First-principles data

formula	case	functional	remark	quadrupole coupling C_Q of ⁶⁷Zn [MHz]
a-InGaZnO4 at a low density of 4.75 g/cm³	Zn atom (bonded to 4 O; 3.00 Å from the defect) at interstitial H (charge -1; as a hydroxyl; nearest metals Ga at 2.4 Å, Zn at 2.5 Å, In at 2.5 Å, Zn at 3.0 Å and In at 3.0 Å)	HSE06 on r²SCAN geometries	such values missed their lab check; a learned potential made the glass; it may ionize in a larger cell; metals trap two of the electrons, and in HSE06 such forms are almost never as stable as charge +1	24.0